Computed values

Crystal & Case & Theory & Remark & Result \\
\hline
aqueous transformation of the reactants HF and Zn(OH)(OGa(OH)2(H2O))(H2O)2 into the products Ga(OH)3(H2O) and ZnF(OH)(H2O)2 & undissociated solutes at 1 mol L⁻¹ in pure water, no explicit solvent molecules & PBE0-D3(BJ)/SMD//B3LYP-D4 & checked against only a few measurements; the continuum hydrates HF too weakly & reaction free energy at 25 °C 18.4 kJ mol⁻¹ \\
gaseous SiCp(NMe2)3 & - & PBE0-D3(BJ) & - & closest Si-C separation between the central atom and its ligands 1.916 Å; longest center-to-ligand Si-C distance 3.515 Å; closest Si-N separation between the central atom and its ligands 1.710 Å; longest center-to-ligand Si-N distance 1.726 Å; intrinsic atomic orbital partial charge on the central silicon 1.42 e; central-atom Si charge from Bader charge analysis 3.07 e \\
pristine Cu(111) & reaction [C4H10N]* + HfCl4 → Cl* + [C4H10N]HfCl3 at a full inhibitor layer of butylamine (bound by BuNH2 → C4H10N* + ½ H2; 6.1 per nm²), less one molecule per cell,, in-plane cell area 1.48 nm² & r²SCAN+rVV10 & - & r‡(Hf–N) for the reacting atoms 1.99 Å; r‡(Hf–Cl) for the reacting atoms 3.47 Å; r‡(Cl–Cu) for the reacting atoms 2.44 Å \\
bare, unpassivated (10-10) AlN & Mo atom (bonded to 2 O and 2 Cl, and to N of the surface) of intact adsorbed MoO2Cl2, areal coverage of 1.08 per square nanometer & PBEsol ΔSCF on r²SCAN+rVV10 geometries & its lab check passed, but had no case like this; partly dissociated, with a bond stretched by over 18%; its calibration, in a metal, may not carry over; at best metastable, as a reacted form is lower; less sure, as electrons probably drifted into a level that the hole pulls down; functionals disagree widely; less sure for a transition metal in a compound & Mo 3d5/2 BE (vs. E_vac of the adsorbate-free surface, one-point calibration to experiment) 236.52 eV \\
amorphous InGaZnO4 of low density (5.24 g/cm³) & O atom (bonded to 1 In, 1 Ga and 2 Zn; to 2 In and 2 Zn without the defect; 2.28 Å from the defect) at an O vacancy holding one H (charge -1; as H on metal; the missing O was bonded to 2 Ga and 1 Zn; nearest metals Zn at 1.5 Å, Ga at 1.7 Å, Ga at 2.1 Å, In at 3.3 Å and In at 3.8 Å) & r2SCAN meta-GGA & not checked against measurements; a learned potential made the glass; metals trap two of the electrons, and in HSE06 such forms are almost never as stable as charge +1; without the cell's charged background, about 0.2 eV higher per unit of positive charge; with the core hole its sign may differ & O 1s XPS binding energy shift (initial-state approximation) referenced to the mean of all O sites in the defect-free film -0.06 eV; initial-state chemical shift of the O 1s XPS binding energy from the same atom's defect-free value 0.31 eV \\
amorphous In-Ga-Zn oxide (In:Ga:Zn = 2:1:3) & In atom (neighbours O at 2.13, 2.14, 2.18 and 2.20 Å; nearest metal Zn at 3.16 Å; 2.08 Å from the defect) with the most spin in its sphere at an O vacancy (charge +1; the missing O was bonded to 2 In and 2 Zn; nearest metals Zn at 2.0 Å, In at 2.1 Å, In at 2.4 Å, Zn at 2.8 Å and In at 3.4 Å) & r2SCAN meta-GGA & not checked against measurements; a learned potential made the glass; it may ionize in a larger cell; this method's Ga and In couplings were 30 to 70% too small in two measured radicals; the isotropic part lacks core polarization; this form is never the stable one in HSE06 & isotropic hyperfine constant A_iso of ¹¹⁵In 3833 MHz; A_min(¹¹⁵In) (hyperfine principal value of smallest magnitude) 3774 MHz; principal ¹¹⁵In hyperfine coupling constant of intermediate magnitude 3776 MHz; principal ¹¹⁵In hyperfine coupling constant of greatest magnitude 3950 MHz \\
o-phase Hf0.5Zr0.5O2 with W(001) top and bottom electrodes and 6.0 added O per nm² & W atom (bonded to 3 O at 1.98 to 2.39 Å and 7 W at 2.75 to 3.31 Å; in the electrode's outer plane that the polarization points away from) in a stack & LAK ΔSCF on r²SCAN geometries & atoms' shifts narrowly missed their lab check; one small model of the interface; the stack has a lower, rebuilt form & W 4f7/2 binding energy relative to the Fermi level, calibrated to one measured line 31.98 eV; W 4f BE shift vs. the electrode-interior average 0.95 eV \\
fluorinated (-111)-oriented slab of monoclinic HfO2 with 18.3 × 10¹⁴ fluorine atoms per cm² & ligand transfer F* + Si(CH3)4 → CH3* + SiF(CH3)3, which hands CH3 to a top Hf atom (originally bonded to 5 F and 3 O), 1.31 nm² slab cell & rev-vdW-DF2//r²SCAN+rVV10 & not checked against measurements; other bonds change too; the product has a lower form; the starting site has a lower form; the surface is metastable, as it has a lower form & energy of the separated products relative to the separated reactants 1.48 eV; reaction energy of the product desorption step 0.90 eV \\
hydroxylated α-cristobalite SiO2(101) (single silanols, 4.9 OH/nm²) & band of the Mo-O stretch of O bonded to Mo (one mode per cell) at the reacting site after the step O-H* + MoOCl4 → O-MoOCl3* + HCl, 1.6 nm² per periodic cell & r²SCAN+rVV10 & not checked against measurements; the product may have lower forms & IIR per cell (E ⊥ surface) 12 km/mol \\
free-standing α-Al2O3(11-20) thin film (corundum, R-3c, 6 cation layers) & top and bottom surfaces each with 2 NH3 added per 36 Å², Miller indices of the 4.8 × 4.8 × 13.0 Å cell & r²SCAN+rVV10 & not checked against measurements & mean effective coordination number CN_eff for cation plane 1 from the top surface and its counterpart from the bottom surface 5.2; mean effective coordination number CN_eff for cation plane 2 from the top surface and its counterpart from the bottom surface 5.8; mean effective coordination number CN_eff for cation plane 3 from the top surface and its counterpart from the bottom surface 5.8 \\
diamond (C) & Be_C, total spin moment of 1 μB in the -1 charge state and 0 μB in the -2 charge state & r2SCAN meta-GGA & such values missed their lab check & spectral width of the emission at T = 0 K (e⁻ capture, initial q = -1) 0.46 eV \\
gas-phase dissociation InCp → In + Cp & - & PBE0-D3(BJ)//ωB97X-D3(BJ) & not checked against measurements & bond cleavage energy at 0 K 3.12 eV \\
SiClF2 adsorbed on Si-terminated NiSi2(111) & - & RPBE//rev-vdW-DF2 & the same calculation in rev-vdW-DF2 missed its lab check & ΔE_form (ref. HF(g), SiH4(g), HCl(g), H2(g)) -3.19 eV \\
GaF3(01-12) with one added GaF3 unit & reaction GaCl3* → GaCl3(g) at the added Ga atom (originally bonded to 6 F), 2.01 nm² cell & RPBE//r²SCAN+rVV10 & not checked against measurements & ΔE_des of the etch product 0.26 eV \\
isolated neutral O–Ba diatomic system & collision: head-on, energy: CM frame, electronic state: lowest found & scalar-relativistic CCSD(T) & not checked against measurements & minimum approach distance at an energy of 1 eV 1.449 Å; minimum approach distance at an energy of 3 eV 1.402 Å; minimum approach distance at an energy of 10 eV 1.293 Å; minimum approach distance at an energy of 30 eV 1.137 Å; minimum approach distance at an energy of 100 eV 0.927 Å; minimum approach distance at an energy of 300 eV 0.704 Å \\
coincidence interface of Ru(0001) with Al-terminated α-Al2O3(0001) & domain-matched at 3:1 surface unit cells, 30° twist, Al2O3 carrying strains of -1.6% and -1.6% & r²SCAN+rVV10 & the same calculation in r2SCAN missed its lab check; an idealized interface & thermodynamic work of adhesion 2.06 J/m2 \\